DFT results

Q: What does r2SCAN give for SrAs3 [C2/m]?
A: The N(E) within ~0.4 eV of EF is 0.089 states/eV per atom.

Task: estimate the GAM result for MoSrF6 [R-3] (remark: doubtful: the average over energy may be far from the value at the Fermi level itself, and can even change the other way).
Answer: N(E) within ~0.4 eV of EF 0.517 states/eV per atom

Q: What does PBEsol give for CaCs4F5 [I4/m]?
A: The N(E) within ~0.4 eV of EF is 0.154 states/eV per atom.

Task: estimate the PBEsol result for neutral V_Ag in Zn4Ag [I4/mmm] (periodic cell with 25 atoms).
Answer: N(E) within ~0.4 eV of EF 0.281 states/eV per atom

Task: estimate the r2SCAN result for CuRuSrO5 [C2/c].
Answer: N(E) within ~0.4 eV of EF 0.652 states/eV per atom

Task: estimate the WC result for NiRu3Zr2Si2Ge [Amm2].
Answer: N(E) within ~0.4 eV of EF 0.624 states/eV per atom

Task: estimate the r2SCAN result for a neutral Pt-on-Ni antisite (next to 4 Ni and 8 Pt) in MoPt4Ni3 [C2/m] (32-atom cell).
Answer: N(E) within ~0.4 eV of EF 0.990 states/eV per atom, spin polarization near EF -25.95 % and largest on-site spin moment 1.027 μ_B

Q: What does HSE06 give for neutral Mo_Ga in GaCoMo [I4mm] (periodic cell with 27 atoms)?
A: The N(E) within ~0.4 eV of EF is 0.370 states/eV per atom, the spin polarization near EF is -24.92 % and the largest on-site spin moment is 1.735 μ_B.

Task: estimate the TM result for Sb_Ta in L12 Rh3Ta [Pm-3m] (substitution level 1/8).
Answer: N(E) within ~0.4 eV of EF 0.606 states/eV per atom

Task: estimate the r2SCAN result for a neutral Ge vacancy in Ti5Ge2Si [Fmmm] (32-atom cell).
Answer: N(E) within ~0.4 eV of EF 1.063 states/eV per atom

Task: estimate the SG4 result for As substituting for Ge in BaAu3Ge [C2/m] (1 in 6).
Answer: N(E) within ~0.4 eV of EF 0.383 states/eV per atom

Task: estimate the HISS+SOC result for Ni12WRe2 [I4/m].
Answer: N(E) within ~0.4 eV of EF 0.442 states/eV per atom

Q: What does r2SCAN give for Zr substituting for Ti in TiCuAl4 [I4/mmm] (1 in 4)?
A: The N(E) within ~0.4 eV of EF is 0.742 states/eV per atom.

Task: estimate the LDA result for O_N (site 2 of 4) in Zr6HfN7 [I4/mmm] (14.3% O doping).
Answer: N(E) within ~0.4 eV of EF 0.351 states/eV per atom

Q: What does r2SCAN give for neutral Hf_Ru in RuHf2Ge2 [P4/mbm] (periodic cell with 30 atoms)?
A: The N(E) within ~0.4 eV of EF is 0.437 states/eV per atom.

Q: What does HSE06 give for a vanadium-for-Cr substitution in Pt6CrNb [P4/mmm] (substitution level 1/4)?
A: The N(E) within ~0.4 eV of EF is 0.339 states/eV per atom, the spin polarization near EF is 18.17 %, the net spin magnetisation per cell is 13.35 μ_B and the largest on-site spin moment is 3.606 μ_B.